{"formula": "MgCu3Ga3", "sg": "R-3, No. 148", "xc": "DFT-r2SCAN", "(ρλ)_max (worst transport axis) [×10⁻¹⁶ Ω m²]": 17.9}
{"formula": "La2SbS", "sg": "P-3m1, No. 164", "xc": "r²SCAN+rVV10", "(ρλ)_max (worst transport axis) [×10⁻¹⁶ Ω m²]": 69.0}
{"formula": "Ca7In3O2", "sg": "Cmmm", "xc": "DFT-r2SCAN", "(ρλ)_max (worst transport axis) [×10⁻¹⁶ Ω m²]": 106, "transport spin polarization [%]": -14}
{"formula": "Sr3Ag2Al4", "sg": "C2/m", "xc": "DFT-r2SCAN", "(ρλ)_max (worst transport axis) [×10⁻¹⁶ Ω m²]": 43.3}
{"formula": "CaAg2SnSe4", "sg": "Imma, No. 74", "xc": "DFT-r2SCAN", "(ρλ)_max (worst transport axis) [×10⁻¹⁶ Ω m²]": 70.9}
{"formula": "LaAuSi3", "sg": "I4mm", "xc": "DFT-r2SCAN", "(ρλ)_max (worst transport axis) [×10⁻¹⁶ Ω m²]": 33.0}
{"formula": "BaMgZn", "sg": "P21/c", "xc": "DFT-r2SCAN", "(ρλ)_max (worst transport axis) [×10⁻¹⁶ Ω m²]": 43.5}
{"formula": "La8Ir3Au3N", "sg": "R-3m, No. 166", "xc": "DFT-r2SCAN", "(ρλ)_max (worst transport axis) [×10⁻¹⁶ Ω m²]": 33.8}